DFT results

crystal & symmetry & theory & E_form [eV per atom] \\
\hline
SrFI & P63/mmc, #194 & SevenNet-l3i5 (machine-learned potential) & -2.9 \\